First-principles data

At the r2SCAN+rVV10 and r2SCAN level, TlTbTe2 [R-3m] shows a strongest infrared line of 106 cm-1, a strongest infrared line's intensity of 522 km/mol, a total infrared intensity of 771 km/mol and a highest polar longitudinal frequency of 161 cm-1.

According to r²SCAN, MnIn2Zr2S6 [C2/m] has an isochoric specific heat at 298 K of 0.389 J/(g K).

According to r2SCAN and r2SCAN+rVV10, FeC6N6H4 [P21/c] has a static permittivity of 5.

According to r2SCAN+U, ZnNi9O10 [P-1] (at T = 600 K) has a lattice thermal conductivity (a) of 9.7 W/(m K), a lattice thermal conductivity (b) of 10 W/(m K) and a lattice thermal conductivity (c) of 9.2 W/(m K).

According to r²SCAN, Ba2Mn2OSe2F2 [I4/mmm] (at T = 300 K) has a cubic forces at classical thermal displacements percent of harmonic of 20, a four phonon percent of heat carrying phonons scattering of 18 and a tunnelling percent of conductivity of 8.

According to r2SCAN+rVV10, BaYAgSe2S [Cmcm] has a rms displacement at 298 K (Y, a) of 0.083 Å, a rms displacement at 298 K (Y, b) of 0.096 Å, a rms displacement at 298 K (Y, c) of 0.084 Å, a rms displacement at 298 K (Se, a) of 0.095 Å, a rms displacement at 298 K (Se, b) of 0.093 Å and a rms displacement at 298 K (Se, c) of 0.095 Å.

At the r²SCAN level, Cs2LiAsO4 [Cmc21] shows a strongest infrared line of 804 cm-1, a strongest infrared line's intensity of 583 km/mol, a total infrared intensity of 3155 km/mol and a highest polar longitudinal frequency of 852 cm-1.

According to r²SCAN, LiRhS2 [P-3m1] has a rms displacement at 298 K (Li, c) of 0.125 Å, a rms displacement at 298 K (Li, perpendicular to c) of 0.164 Å, a rms displacement at 298 K (Rh, c) of 0.081 Å, a rms displacement at 298 K (Rh, perpendicular to c) of 0.062 Å, a rms displacement at 298 K (S, c) of 0.088 Å and a rms displacement at 298 K (S, perpendicular to c) of 0.075 Å.